| crystal | space group | functional | mean distance from the V site to its 10 nearest neighbours [Å] |
|---|---|---|---|
| W$_{2}$V$_{2}$Ge$_{3}$Si$_{5}$ | Pm | PBEsol | 2.595 |